Calculated properties

Task: estimate the transition-state theory on HSE06-D3(BJ)//r²SCAN+rVV10 result for the reaction O-GaMe2* + Me2NNH2 → O-GaMe(NHNMe2)* + CH4 (co-reactant's ligand exchange; following O-H* + GaMe3 → O-GaMe2* + CH4; the grafted Ga is bonded to one O and one OH of the surface) on α-cristobalite SiO₂(101) at a hydroxyl coverage of 4.9 nm⁻² (one OH per silanol Si) (cell area 1.63 nm²) (remark: r2SCAN+rVV10 missed its lab check on barriers).
Answer: log10 of the rate constant of crossing the barrier in s⁻¹ (from the adsorbed state, 100 °C) -4.0, log10 of the rate constant of crossing the barrier in s⁻¹ (from the adsorbed state, 200 °C) -0.7, log10 of the rate constant of crossing the barrier in s⁻¹ (from the adsorbed state, 300 °C) 1.5 and log10 of the rate constant of crossing the barrier in s⁻¹ (from the adsorbed state, 400 °C) 3.0

Q: What does transition-state theory on ωB97M-V//r²SCAN+rVV10 give for the reaction N-WCl4* + NH3 + NH3 → N-WCl3(NH2)* + NH3·HCl (co-reactant's ligand exchange; following N-H* + WCl5 → N-WCl4* + HCl; the grafted W is bonded to one N of the surface; one surface proton has also moved) on β-Si₃N₄(0001) terminated with 6.0 NH₂ and 6.0 NH groups per nm² (1.50 nm² supercell) (remark: r2SCAN+rVV10 missed its lab check on barriers; the products lie above the transition state)?
A: The log10 of the rate constant of crossing the barrier in s⁻¹ (from the adsorbed state, 100 °C) is -4.0, the log10 of the rate constant of crossing the barrier in s⁻¹ (from the adsorbed state, 200 °C) is -0.6, the log10 of the rate constant of crossing the barrier in s⁻¹ (from the adsorbed state, 300 °C) is 1.7 and the log10 of the rate constant of crossing the barrier in s⁻¹ (from the adsorbed state, 400 °C) is 3.2.